Q: What does DD-PBE0 + transition-state theory with r2SCAN prefactors give for interstitial hydrogen in amorphous InGaZnO4 quenched at 270 K/ps (remark: a learned potential made the glass; the activation energy is too high, to judge by measurements)?
A: The SD over samples of the activation energy for defect diffusion (charge +1, 100–400 °C) is 0.20 eV.

Q: What does B2GP-PLYP-D3(BJ)//ωB97X-D3(BJ) give for gaseous Ru(OAc)3⁻ (singlet, anion of: tris(acetato)ruthenium)?
A: The triplet energy relative to the singlet (without ZPE) is 0.26 eV.

Task: estimate the PBE0-D3(BJ) result for gaseous TeMe(SiMe3).
Answer: dipole moment of the molecule, μ 1.81 D, HOMO energy, E_HOMO -5.79 eV, calculated energy difference between the LUMO and the HOMO 5.21 eV, zero point energy 389.1 kJ mol⁻¹, S⦵(298 K) 442 J/(mol K) and strongest infrared absorption peak, harmonic wavenumber 861 cm-1

Q: What does r2SCAN+rVV10 give for wz-Al0.75Sc0.25N with a cation-site B concentration of 2.08% (zero external stress, random alloy modelled by one Al35Sc12BN48 SQS, no domain walls) (remark: this method missed its lab check)?
A: The d33 is 15.1 pm/V, the d31 is -5.6 pm/V, the d15 is -2.1 pm/V and the thin-film piezoelectric coefficient d33,f along c, substrate-clamped is 9.20 pm/V.

Q: What does harmonic transition-state theory on optB88-vdW//rev-vdW-DF2 give for the reaction Ru(cyclo[C(CHCH3)CHCHCHCH])(EtCp)* → Ru(EtCp)* + cyclo[C(CHCH3)CHCHCHCH]* on Ru(10-11) (remark: the same calculation in rev-vdW-DF2 missed its lab check on barriers; close to its periodic image, so may depend on the cell's size; no saddle, and the path may rise further)?
A: The log10(k_f/s⁻¹) at 200 °C is 1.0, the log10(k_f/s⁻¹) at 300 °C is 3.3, the log10(k_f/s⁻¹) at 400 °C is 4.8 and the 300 °C reverse rate constant per site at unit coverages, log10(k/s⁻¹) is -3.9.

Task: estimate the HSE06 on r2SCAN geometries result for ZnO (P63mc) with Ga on 2.78% of the Zn sites (1.2×10²¹ cm⁻³) (periodic array of neutral dopants, at the undoped r2SCAN lattice, no spin-orbit coupling) (remark: not checked against measurements).
Answer: height of the Fermi level above the conduction band bottom in the undoped crystal with the same free-electron density and a uniform neutralising background 1.214 eV

Q: What does LAK on r2SCAN geometries give for an In atom (bonded to 6 O; 3.38 Å from the defect) at interstitial H (charge +1; as a hydroxyl; nearest metals In at 2.6 Å, In at 2.7 Å, In at 2.8 Å, Ga at 2.8 Å and In at 2.9 Å) in amorphous In-Ga-Zn oxide (In:Ga:Zn = 3:1:2) (remark: such values missed their lab check, which had only other elements; a learned potential made the glass)?
A: The quadrupole coupling constant C_Q of ¹¹⁵In is -258 MHz.

Q: What does r2SCAN meta-GGA give for a H–B defect pair (H_i–B_Si) in 4H-SiC in P63mc, no. 186 (4H polytype, charge 0, C3v symmetry, local vibrational mode: the highest of 3, mainly a stretch of C-H)?
A: The Δω_harm (H→D at the defect) is -830.1 cm-1, the ratio of harmonic wavenumbers before and after replacing the H atom in the defect with deuterium is 1.371 and the change in harmonic vibrational frequency when carbon-13 replaces one carbon-12 atom 1.09 Å from the defect's hydrogen is -7.0 cm-1.

Q: What does r2SCAN+rVV10 give for a nonpolar o-phase (Pbcn) ZrO2 (010) film with 6 layers of metal ions and vacuum on both sides (indices in the a, b, c = 5.0, 5.6, 5.2 Å setting, adsorbate-free) (remark: not checked against measurements; the Pbcn crystal isn't quite a minimum; the film left that phase as it relaxed, and what it became depends on the search)?
A: The distance between cation planes 1 and 2, counting inward from the surface (average of top and bottom faces) is 2.643 Å, the distance between cation planes 2 and 3, counting inward from the surface (average of top and bottom faces) is 2.625 Å and the distance between cation planes 3 and 4, counting inward from the surface (average of top and bottom faces) is 2.617 Å.

Task: estimate the r2SCAN+rVV10 result for a gain peak (mostly the O-H stretch of OH bonded to Si) in the infrared difference spectrum (after less before, reacting groups only, field normal to the surface, 20 cm-1 line width) of the step O-H* + SiH3(NiPr2) → O-SiH3* + HNiPr2 on α-cristobalite SiO2(101) with 4.9 single silanols per nm² (1.6 nm² cell) (remark: not checked against measurements; the product may have lower forms).
Answer: height-matched single-line IR intensity gained per simulation cell 31 km/mol

Task: estimate the DD-PBE0 result for H at an interstitial site in amorphous Ga-Zn oxide (Ga:Zn = 1:5 at. ratio) (S4 (150-atom structural model)) (remark: a learned potential made the glass; the activation energy is too high, to judge by measurements; the highest saddle's energy is only estimated).
Answer: long-range E_m from the lowest-energy site in the +1 charge state 1.03 eV

Task: estimate the RPBE//rev-vdW-DF2 result for the reaction Ni(Me-amd)* → Ni* + Me-amd* on Al/Ni-terminated NiAl(110) (Me-amd: N,N'-dimethylacetamidinate) (remark: this method puts whole depositions too far uphill).
Answer: energy change of the surface reaction, each species adsorbed on its own 0.38 eV

Task: estimate the r2SCAN ΔSCF on r2SCAN+rVV10 geometries result for a surface Hf atom (bonded to 6 O, and to O of the adsorbate; 0.8 Å below the adsorbate-free surface's top heavy atom; one of 2 alike) beside reacted hexafluoroacetylacetone (enol) (split into C5HF6O2 (on Hf) and H (on O)) on clean m-HfO2(-111) (adsorbate coverage of 0.76 per nm²) (remark: its lab check passed, but had no case like this; its calibration, in a metal, may not carry over; other products may be lower; less sure for a transition metal in a compound).
Answer: Hf 4f7/2 XPS binding energy referred to the vacuum level of the surface before adsorption and calibrated to a single measured peak 21.42 eV

Q: What does r2SCAN meta-GGA give for interstitial oxygen in an orthorhombic-phase Hf0.5Zr0.5O2 stack with (001)-oriented tungsten top and bottom electrodes (distance to the outermost electrode plane 1.9 Å, interface 1, sheet density 7.5×10¹³ cm⁻²) (remark: one site in one model)?
A: The change in the electrode's Bader electron count caused by the defect is -0.92, the distance from the O atom to its nearest bonded neighbour, Hf is 2.03 Å and the Bader effective charge of the O atom (negative = electrons gained) is -1.35 e.

Q: What does HSE06 on r2SCAN geometries give for an O atom (bonded to 2 In and 1 Zn; 3.33 Å from the defect) at an O vacancy (charge 0; the missing O was bonded to 4 In; nearest metals In at 1.9 Å, In at 2.2 Å, In at 2.6 Å, In at 2.7 Å and Zn at 3.2 Å) in amorphous In-Ga-Zn oxide (In:Ga:Zn = 2:1:1) (remark: such values missed their lab check; a learned potential made the glass)?
A: The NQCC C_Q for ¹⁷O is 3.02 MHz.

Task: estimate the PBE0-D3(BJ)//ωB97X-D3(BJ) result for gaseous Te(NH2)2 (name: diamidotellurium) (remark: not checked against measurements).
Answer: IE_v 8.25 eV, adiabatic IE 7.66 eV, adiabatic electron affinity E_ea 0.26 eV and anion vertical detachment energy 1.54 eV

Task: estimate the optB88-vdW//r2SCAN+rVV10 result for the reaction MoCl5 → MoCl4* + Cl* at a full inhibitor layer of methanesulfonic acid (bound by MeSO3H → CH3SO3* + ½ H2; 6.1 per nm²), less one molecule per cell, on bare (110) face of tungsten (cell footprint 1.48 nm²) (remark: not checked against measurements; from a constrained structure, not a true saddle; the inhibitors move aside, over an unknown barrier).
Answer: transition-state energy relative to the separated reactants 0.28 eV, E_a from the adsorbed state 2.42 eV and shift of the transition-state energy by the inhibitor, inhibited less uninhibited surface, each at its best site 6.28 eV

Q: What does HSE06 on r2SCAN geometries give for substitutional O on the N site at a mixed-type threading dislocation with b = a + c in AlN in P63mc, no. 186 (b = 1/3⟨11-23⟩, line direction [0001], slip plane (1-100), lowest-energy core found, one defect every 10.0 Å along the line) (remark: the same calculation in r2SCAN missed its lab check in Si; may not be converged with the cell's size)?
A: The binding energy to the dislocation (positive = attractive) at a Fermi level 1.35 eV above the VBM is 1.66 eV and the binding energy to the dislocation (positive = attractive) at a Fermi level 4.15 eV above the VBM is 2.67 eV.

Task: estimate the r2SCAN + SOC + Boltzmann transport with a constant relaxation time result for skutterudite LaRu4Sb12 (r2SCAN-relaxed structure) (remark: the same calculation in r2SCAN missed its lab check on Hall coefficients for a constant mean free path).
Answer: ordinary R_H at 295 K (low-field limit, negative if electron-like) 20.5 ×10⁻¹⁰ m³/C

Task: estimate the RPBE + transition-state theory with a kT/h prefactor result for V_O near the a-HfO2/a-InGa3Zn2O8 interface (0.7 Å into the amorphous InGa3Zn2O8 from interface 1, total charge 0, reaction: the O vacancy + H2 → 2 H on its cations) (remark: one path at one site in one model; an end point may not be fully relaxed; more than one step, with one saddle converged; not checked against measurements).
Answer: log10 k_f (k_f in s⁻¹, ZPE-corrected) at 125 °C -3.5 and log10 k_f (k_f in s⁻¹, ZPE-corrected) at 400 °C 3.4

Task: estimate the LAK on r2SCAN geometries result for an O atom (of a hydroxyl; neighbours In at 2.17 Å (which has 6 O), Ga at 2.17 Å (6 O), In at 2.34 Å (5 O); H at 0.979 Å; 0.98 Å from the defect) at an O vacancy holding two H (charge +2; as one H on metal and a hydroxyl; the missing O was bonded to 3 In; nearest metals In at 1.8 Å, In at 2.2 Å, In at 2.3 Å, In at 3.7 Å and In at 3.7 Å) in amorphous InGaO_x (In/Ga = 3/1) (remark: such values missed their lab check; a learned potential made the glass).
Answer: NQCC C_Q for ¹⁷O -5.58 MHz and asymmetry parameter η of the electric field gradient tensor 0.11

Q: What does ωB97M(2)//PBE0-D3(BJ) give for the gas-phase reaction [GaCl2Br]2 → 2 GaCl2Br?
A: The enthalpy change of dissociation at 298 K is 93.8 kJ mol⁻¹.

Q: What does r2SCAN+rVV10 give for the HCHO/α-Al2O3(0001) adsorption system, bare surface (not dissociated, surface concentration 0.73E14 cm-2)?
A: The minimum O-Al distance between adsorbate O and surface Al is 1.75 Å, the minimum C-O distance between adsorbate C and surface O is 1.54 Å, the largest Δr(C–O) upon adsorption is 0.163 Å and the largest Δr(C–H) upon adsorption is -0.019 Å.

Task: estimate the r2SCAN meta-GGA result for W on Ru's site at the top of the slip by [001] on (110) in RuAl in Pm-3m (remark: not checked against measurements; this method probably overstates the magnetism; the straight path's top, though a path that relaxes sideways is lower).
Answer: ΔE_seg (site adjacent to the fault plane, nearest position, negative = segregation favored) 0.071 eV and minimum segregation energy among sites near the fault, negative if attractive -0.036 eV